First-principles data

Calculations on orthorhombic Ca1 K2 Te2 in Ibam with r2SCAN+rVV10 yield a net magnetic moment μ of 0.00 μ_B/atom.
With hybrid DFT (HSE06), we obtain for monoclinic Hf2 S7 Sr2 in C2/m a theoretical band gap E_g of 0.74 eV.
With r2SCAN+rVV10, we obtain for rhombohedral Br32 Cd17 in R3̄ a formation energy from the elements of -0.92 eV/atom.
Calculations on trigonal Ge1 Mn2 Se6 Ta1 in P3 with r2SCAN+rVV10 yield a formation energy from the elements of -0.70 eV/atom.
Calculations on SrLaCuN2 in Cmce with DFT (r2SCAN) yield a volume per atom of 17.9 Å^3/atom.
Calculations on the tetragonal Cu1 N1 Sr1 (001) surface in P4₂/mmc with DFT (r2SCAN) yield a WF of 1.81 eV.
With DFT (r2SCAN), we obtain for orthorhombic Al1 Ba2 Mn1 N3 in Cmce a formation energy from the elements of -0.89 eV/atom.
Calculations on trigonal Ge1 O12 Pt1 Ru2 Y2 in P312 with hybrid DFT (HSE06) yield a theoretical band gap E_g of 2.05 eV.
With r2SCAN+rVV10, we obtain for monoclinic Ir1 Se5 W1 in P2₁ a formation energy from the elements of -0.36 eV/atom.
Calculations on orthorhombic cadmium(II) telluride in Pnma with r2SCAN+rVV10 yield a ρ of 6.01 g/cm³ and an atomisation energy per atom of 2.34 eV/atom. Experiment gives CdTe (cubic, F-43m) a density of 5.85 g/cm³. Experiment gives CdTe (zincblende, F-43m) a cohesive energy of 2.08 eV per atom.
Calculations on cubic vanadium(IV) telluride in Pa3̄ with r2SCAN+rVV10 yield a net magnetic moment μ of 1.00 μ_B/atom.
Calculations on rhombohedral Ba1 H6 Si1 in R3̄m with DFT (r2SCAN) yield a net magnetic moment μ of 0.00 μ_B/atom.
Calculations on Ba2Ge in Pnma with DFT (r2SCAN) yield a shear elastic modulus of 12 GPa and a Young's modulus (Y) of 32 GPa.
With DFT (r2SCAN), we obtain for rhombohedral Ag3 Cu2 F9 in R3̄c a formation energy from the elements of -1.44 eV/atom.
Calculations on Ga2ZrO3 in P-31m with DFT (r2SCAN) yield a net magnetic moment μ of 0.00 μ_B/atom.
With DFT (r2SCAN), we obtain for RuAl2Si in Cmcm a net magnetic moment μ of 0.00 μ_B/atom.
With r2SCAN+rVV10, we obtain for orthorhombic F1 La1 Se2 in Imma a net magnetic moment μ of 0.00 μ_B/atom.
Calculations on trigonal Ba1 N4 Ti2 Zn1 in P3₁21 with DFT (r2SCAN) yield a volume per atom of 14.4 Å^3/atom.
With DFT (r2SCAN), we obtain for tetragonal Al3 Fe1 N4 in P4̄2m a net magnetisation per magnetic atom with non-collinear spins allowed of 0.24 μB.
With DFT-PBEsol, we obtain for tetragonal Al1 Ti2 V5 in P4/mmm a bulk modulus of 133 GPa.
With DFT (r2SCAN), we obtain for monoclinic Be7 Mg1 S8 in C2 a bulk modulus of 91 GPa.
Calculations on Co3AsP in P4/nmm with r2SCAN+rVV10 (remark: the magnetic order is undecided) yield a net magnetic moment μ of 0.00 μ_B/atom.
With DFT (r2SCAN), we obtain for MgSc3GeN5 in Pm a volume per atom of 11.5 Å^3/atom.
Calculations on monoclinic Mg1 N3 Y1 Zr1 in C2/m with DFT (r2SCAN) yield a formation energy from the elements of -1.67 eV/atom.
With DFT (r2SCAN), we obtain for Nb2PdSn2 in P63/mmc a theoretical band gap E_g of 0.00 eV.
Calculations on CdZnTe2 in I-42d (light: sun, lifetime: 1, gap: HSE06, bands: semilocal) with a photovoltaic cell's simulation (drift-diffusion, with HSE06's gap and AMSET on r2SCAN's bands) yield a power conversion efficiency (PCE) under sunlight of 18.8 %, an open-circuit photovoltage under sunlight of 0.99 V, a short-circuit responsivity under the solar spectrum of 235 mA/W and a solar cell fill factor in sunlight of 81 %.
With DFT (r2SCAN), we obtain for triclinic Hf1 Nb2 O5 in P1̄ a formation energy from the elements of -2.91 eV/atom.
Calculations on Hf2Te5 in P21/m with r2SCAN+rVV10 yield a formation energy from the elements of -0.79 eV/atom.
Calculations on trigonal Cr2 Se5 W1 in P3m1 with r2SCAN+rVV10 yield a theoretical minimum vertical gap between the valence and conduction bands of 0.79 eV.
Calculations on orthorhombic Ge2 P4 Si1 in Pnma with r2SCAN+rVV10 yield a net magnetic moment μ of 0.00 μ_B/atom.
With r2SCAN+rVV10, we obtain for monoclinic I2 O1 W1 in C2/m a volume per atom of 27.5 Å^3/atom.
Calculations on monoclinic O7 W2 Zr1 in P2₁/c with r2SCAN+rVV10 yield a ρ of 8.15 g/cm³, a ΔE vs. competing phases of 62 meV/atom, an atomisation energy per atom of 6.94 eV/atom and a DOS at the Fermi level of 0.21 per eV per atom.